Calculated properties

Calculations on the reaction O-H* + HfCp(NMe2)3 → O-Hf(C5H5)(NMe2)2* + HNMe2 (HfCp(NMe2)3 = (cyclopentadienyl)tris(dimethylamido)hafnium) at a full inhibitor layer of butylphosphonic acid (bound by BuPO3H2 + OH* → PC4H10O3* + H2O; 3.4 per nm²), less one molecule per cell, on amorphous SiO₂ surface with an OH density of 4.1 nm⁻² (1.45 nm² periodic slab model) with rev-vdW-DF2//r2SCAN+rVV10 (remark: not checked against measurements; a spectator ligand has slipped on or left its metal; one patch of a glass that a learned potential made; the slab has a lower form) yield an ETS relative to the separated reactants of 0.34 eV, a surface reaction barrier starting from the adsorbed state of 1.28 eV, a change in transition-state energy on inhibition, inhibited minus uninhibited, most favourable site on each surface of 1.80 eV, a ΔE_rxn (separated reactants → adsorbed products) of 0.10 eV and a ΔE, separated reactants → separated products of -0.14 eV.
Calculations on a Zn atom (neighbours O at 1.89, 2.02 and 2.11 Å; H at 1.75 Å; nearest metal Ga at 2.82 Å; 1.71 Å from the defect) at an O vacancy holding one H (charge 0; as H on metal; the missing O was bonded to 1 In, 1 Ga and 1 Zn; nearest metals Zn at 1.7 Å, Ga at 1.9 Å, In at 2.8 Å, Ga at 3.2 Å and Zn at 3.7 Å) in a-InGaZnO₄ at a low density of 4.75 g/cm³ with HSE06 on r2SCAN geometries (remark: a learned potential made the glass; it may ionize in a larger cell; this form is never the stable one in HSE06) yield an integrated s spin density within the atom's PAW sphere of 0.016 electrons, a p contribution to the atom's net spin in its projector augmented-wave (PAW) sphere of 0.015 electrons and a d-orbital spin population in the atom's PAW sphere of 0.004 electrons.